{"formula": "Nb12Ge3Sb", "sg": "Fm-3, #202", "xc": "DFT (r2SCAN)", "resistivity at 300 K of a square wire 8 nm wide in r2SCAN [μΩ cm]": 199.3}
{"formula": "NiAuZn", "sg": "P4mm, #99", "xc": "DFT (r2SCAN)", "resistivity at 300 K of a square wire 8 nm wide in r2SCAN [μΩ cm]": 21.9}
{"formula": "fluorite-type LaH2", "sg": "Fm-3m", "xc": "DFT (r2SCAN)", "resistivity at 300 K of a square wire 8 nm wide in r2SCAN [μΩ cm]": 37.2}
{"formula": "Sc2B2S", "sg": "R-3m", "xc": "DFT (r2SCAN)", "resistivity at 300 K of a square wire 8 nm wide in r2SCAN [μΩ cm]": 37.4}